Computed values

| crystal | space group | method | result |
|---|---|---|---|
| TiTaFeIr | F-43m | r2SCAN | imaginary dielectric function ε2 (interband only) at 3 eV 19; imaginary dielectric function ε2 (interband only) at 5 eV 14 |
| double perovskite Ba2MnWO6 | Fm-3m | r2SCAN+SOC | m_orb(Mn) for M ∥ [1 1 −1] 0.009 μB; m_orb(Mn) for M ∥ [1 −1 0] 0.009 μB |
| YRh6Ga5 | Cmmm | r2SCAN | bare plasma frequency ωpl 3.67 eV; RMS Fermi velocity 4.73 ×10⁵ m/s; product of resistivity and mean free path 19.8 ×10⁻¹⁶ Ω m²; min. plasma freq. 3.43 eV; max. plasma freq. 3.91 eV; ρ0λ along the best axis 15.5 ×10⁻¹⁶ Ω m² |
| Ni2RhSb | P4/mmm | r2SCAN | nickel 3d density of states at the Fermi energy per eV per nickel atom 0.68; rhodium 4d density of states at the Fermi energy per eV per rhodium atom 0.49; antimony 5s density of states at the Fermi energy per eV per antimony atom 0.006; antimony 5p density of states at the Fermi energy per eV per antimony atom 0.15 |
| Ba2Au3 | R-3m | r2SCAN | N(EF) including spin-orbit coupling 0.55 per eV per atom |
| LiAgCu2Cl4 | I-42m | r2SCAN+SOC | valence-band split-off energy 0.10 eV; valence-band spin-splitting energy 0.00 meV; conduction-band spin splitting 0.00 meV |
| CaPt2GeSi | P4/nmm | r2SCAN | Pt 5d orbital occupancy per atom 9.0; band center ε_5d − EF of occupied Pt states -4.22 eV; Ge 4s orbital occupancy per atom 1.5; band center ε_4s − EF of occupied Ge states -9.33 eV; Ge 4p orbital occupancy per atom 3.1; band center ε_4p − EF of occupied Ge states -3.97 eV |
| IrCuAu | P4/nmm | r2SCAN | DOS at the Fermi level 0.37 per eV per atom |
| V2RuGe | P21/m | r2SCAN | calculated energy band gap 0.00 eV |
| Hg3O2F2 | P21/c | r2SCAN | ΔEf -0.91 eV atom⁻¹ |
| BaGdCl5 | C2/c | r2SCAN+rVV10 | centroid of the occupied Cl 3p PDOS (E_VBM = 0) -1.78 eV |
| CsCl-type TmAu | Pm-3m | r2SCAN | DOS at the Fermi level 0.46 per eV per atom |
| Mg3Ag4Al4 | Immm | r2SCAN | silver 4d density of states at the Fermi energy per eV per silver atom 0.037; aluminum 3p density of states at the Fermi energy per eV per aluminum atom 0.38 |
| ZrNiIn | Pmma | r2SCAN | average Bader volume per Zr atom 15.1 Å³; average Bader volume per Ni atom 16.9 Å³; average Bader volume per In atom 21.6 Å³ |
| CuN4O10 | P21/m | r2SCAN+rVV10 | ΔEf -0.33 eV atom⁻¹ |
| Rb2Mo3As3 | P-6m2 | r2SCAN+rVV10 | elastic stiffness constant C11 56.3 GPa; elastic stiffness constant C12 20.3 GPa; elastic stiffness constant C13 15.8 GPa; elastic stiffness constant C33 215 GPa; elastic stiffness constant C44 18.4 GPa |
| LiMgPtGe | F-43m | r2SCAN | N(EF) including spin-orbit coupling 0.28 per eV per atom |
| YHfP2 | R-3m | r2SCAN | DOS at the Fermi level 0.35 per eV per atom |
| Gd2TiMoO8 | I-4 | r2SCAN | mean Bader charge on gadolinium atoms 2.24 e; mean Bader charge on titanium atoms 2.27 e; mean Bader charge on molybdenum atoms 2.80 e; mean Bader charge on oxygen atoms -1.19 e |
| BiZnF5 | C2/c | r2SCAN | electron effective mass 0.69 mₑ |
| YHf3Ru4 | R-3m | r2SCAN | imaginary dielectric function ε2 (interband only) at 0.5 eV 16; imaginary dielectric function ε2 (interband only) at 0.75 eV 16; imaginary dielectric function ε2 (interband only) at 1 eV 13; imaginary dielectric function ε2 (interband only) at 1.25 eV 21; imaginary dielectric function ε2 (interband only) at 1.5 eV 28; imaginary dielectric function ε2 (interband only) at 2 eV 20 |
| Sr6GaAl2 | Immm | r2SCAN | magnetic polarization J 0.049 T; spin polarization at EF 18 % |
| C20H16N2 | P21 | r2SCAN+rVV10 | mean Bader charge on carbon atoms 0.09 e; mean Bader charge on hydrogen atoms 0.06 e; mean Bader charge on nitrogen atoms -1.35 e |
| Sr2Ir2AlSi | P4mm | r2SCAN | color coordinate L* 73; CIE 1976 a* coordinate 1; CIELAB b* 12; C* 12 |
| CaNiAl6 | P4/mmm | r2SCAN | NN Ni–Al separation 2.47 angstrom; distance between nearest aluminum atoms 2.53 angstrom; NN Ca–Al separation 3.19 angstrom |
| ScPdB4 | Pbam | r2SCAN | absorption cross section per unit volume of a small sphere in water from 400 to 700 nm 14 μm²/μm³; absorption cross section per unit volume of a small sphere in water from 700 to 1350 nm 7.8 μm²/μm³ |
| Ag5Zn2F12 | C2/m | r2SCAN | electric field gradient Vzz at Zn -1.99 ×10²¹ V/m²; quadrupole asymmetry parameter for zinc 0.48; Zn quadrupolar coupling constant CQ (absolute value) 5.88 MHz; highest nuclear quadrupole resonance frequency of zinc 1.69 MHz |
| La3CoGa10 | Pmmm | r2SCAN | unscreened plasma energy of the conduction electrons 3.13 eV; smallest principal Drude plasma energy ħω_p 1.89 eV; lowest plasmon energy ħω_pl 13.74 eV; solar-weighted absorptance of an optically thick sample 45 %; visible light transmittance of a 10 nm film 20 %; width of the hyperbolic region 0.00 eV |
| InSnSe | P-3m1 | r2SCAN+rVV10 | imaginary dielectric function ε2 (interband only) at 3 eV 12; imaginary dielectric function ε2 (interband only) at 5 eV 11 |
| Sc2NbN3 | Pnma | r2SCAN | mean Bader charge on scandium atoms 1.81 e; mean Bader charge on niobium atoms 1.96 e; mean Bader charge on nitrogen atoms -1.86 e |
| AgCoTe2 | R-3m | r2SCAN+rVV10 | wavelength of the dip in reflectivity 500 nm; reflectance R(λ_dip) 36 % |
| Pu3SnH | Pm-3m | r2SCAN | color coordinate L* 77; CIE 1976 a* coordinate -1; CIELAB b* 11; C* 11 |